When the (110) surface of La3Os2O10 (C2/m) (ending in half a plane of La over O and O) is calculated with DFT-r2SCAN, the vacuum work function is 3.49 eV.

We ran DFT-r2SCAN on cubic inverse Heusler Mn2RhGa (100) (MnGa-terminated, with MnRh beneath) and found that its vacuum work function is 3.82 eV.

When the (100) surface of Sr2IrIn8 (P4/mmm) (ending in 5 In over Sr2IrIn3) is calculated with DFT-r2SCAN, the vacuum work function is 4.14 eV.

We ran DFT-r2SCAN on tetrapalladium sulfide (101) (P-42_1c) (Pd-terminated, with Pd and 2 Pd beneath) and found that its vacuum work function is 4.82 eV.

When V2NiRh3 (010) (Cmmm) (NiRh-terminated, with VRh beneath) is calculated with DFT-r2SCAN, the vacuum work function is 4.55 eV.

When the (011) surface of Co4GaAl3 (Pmmm) (ending in CoGa over CoAl) is calculated with DFT-r2SCAN, the vacuum work function is 4.33 eV.

We ran DFT-r2SCAN on ordered YMg0.25Zn0.75 (001) (Pmmm) (YMg-terminated, with Zn beneath) and found that its vacuum work function is 4.00 eV.

When ScV2Ga4 (100) (I4/mmm) (terminated by 2 Ga, with ScV2 beneath) is calculated with DFT-r2SCAN, the vacuum work function is 4.56 eV.

When the (001) surface of Zr3Te2 (I4/mmm) (ending in Te over Zr) is calculated with r2SCAN+rVV10, the vacuum work function is 4.21 eV.

We ran DFT-r2SCAN on Ba2PtZn3 (010) (Fmmm) (BaPtZn-terminated, with BaZn2 beneath) and found that its vacuum work function is 2.76 eV.

When Pt2B (110) (Pnnm) (Pt-terminated, with Pt and 2 B beneath) is calculated with DFT-r2SCAN, the vacuum work function is 5.00 eV.

We ran r2SCAN+rVV10 on Nb2PdSe2S4 (20-1) (C2/m) (S-terminated, with Se beneath) and found that its vacuum work function is 5.68 eV.

We ran DFT-r2SCAN on Heusler Pd2MnIn (100) (terminated by a half-occupied layer of MnIn, with 2 Pd beneath) and found that its vacuum work function is 3.86 eV.

When BaSr3Ir (101) (P2_1) (terminated by a half-occupied layer of Sr, with Sr beneath) is calculated with r2SCAN+rVV10, the vacuum work function is 2.58 eV.

When full-Heusler ScNi2Sn (111) (terminated by a half-occupied layer of Sc, with Ni beneath) is calculated with DFT-r2SCAN, the vacuum work function is 2.93 eV.

When Ba10Bi4O3 (101) (I4/mmm) (Ba-terminated, with Bi beneath) is calculated with r2SCAN+rVV10, the vacuum work function is 2.05 eV.

We ran DFT-r2SCAN on the (10-11) surface of PdAuIn2 (P-3m1) (ending in half a plane of Pd over In) and found that its vacuum work function is 4.22 eV.

When Tm2Ni2Sn (110) (P4/mbm) (Ni-terminated, with Tm2Ni2 beneath) is calculated with DFT-r2SCAN, the vacuum work function is 4.01 eV.

When MnFe3Si4 (10-11) (R3) (Fe-terminated, with Si beneath) is calculated with DFT-r2SCAN, the vacuum work function is 4.40 eV.

When the (11-20) surface of V3AsTe3 (P63/m) (ending in Te over Te, VTe and V) is calculated with DFT-r2SCAN, the vacuum work function is 5.22 eV.

We ran DFT-r2SCAN on the (0001) surface of Sc3AuGa5 (P-62m) (ending in Sc3Au over 5 Ga) and found that its vacuum work function is 4.01 eV.

When Nb2V3Cr (0001) (R-3m) (Nb-terminated, with Cr beneath) is calculated with DFT-r2SCAN, the vacuum work function is 3.67 eV.

When Ti3Co5B2 (110) (P4/mbm) (terminated by a half-occupied layer of Ti, with TiCo2 beneath) is calculated with DFT-r2SCAN, the vacuum work function is 3.74 eV.

We ran DFT-r2SCAN on the (10-10) surface of DyNiP (P63/mmc) (ending in half a plane of Dy over NiP) and found that its vacuum work function is 2.88 eV.

When cobalt sulfarsenide (001) (Pmn2_1) (S-terminated, with Co beneath) is calculated with DFT-r2SCAN, the vacuum work function is 5.19 eV.

When the (101) surface of TiCoSi (Pnma) (ending in Si over Ti) is calculated with DFT-r2SCAN, the vacuum work function is 3.91 eV.

When Li4Ce3Ge4 (001) (Immm) (terminated by a half-occupied layer of Ce, with 2 Li beneath) is calculated with DFT-r2SCAN, the vacuum work function is 2.80 eV.

We ran DFT-r2SCAN on the (100) surface of YAg (Pm-3m) (ending in Ag over Y) and found that its vacuum work function is 3.99 eV.

We ran DFT-r2SCAN on Eu2In (100) (Pnma) (Eu-terminated, with Eu beneath) and found that its vacuum work function is 2.21 eV.

We ran r2SCAN+rVV10 on LaCuSb2 (101) (P4/nmm) (Sb-terminated, with CuSb beneath) and found that its vacuum work function is 4.35 eV.

When Y2Mg3Ag2 (001) (C2/m) (Mg-terminated, with Y beneath) is calculated with DFT-r2SCAN, the vacuum work function is 3.43 eV.

When the (001) surface of NdRh2P2 (P4/nmm) (ending in half a plane of P over 2 Rh) is calculated with DFT-r2SCAN, the vacuum work function is 4.80 eV.